Within DD-RSH-CAM, Mo at an interstitial site in 3C-SiC (F-43m, no. 216) (remark: a lower state may be missing; less sure for a partly filled d or f shell; a charge may not be stable; this method missed its lab check) is found to have a transition level above valence band (+4/+3) of 0.10 eV and a transition level below conduction band (+4/+3) of 2.35 eV.
Within r2SCAN with HSE06 band edges, an Ag substitutional on Si in α-Si3N4 (P31c, no. 159) (Wyckoff 6c, CN = 4 (N), d_avg = 1.74 Å) (remark: less sure for a partly filled d or f shell; the host's gap may be too narrow) is found to have a transition level above valence band (+1/0) of 0.73 eV, a transition level below conduction band (+1/0) of 5.40 eV, a transition level above valence band (0/-1) of 1.65 eV, a transition level below conduction band (0/-1) of 4.48 eV, a transition level above valence band (-1/-2) of 2.48 eV and a transition level below conduction band (-1/-2) of 3.65 eV.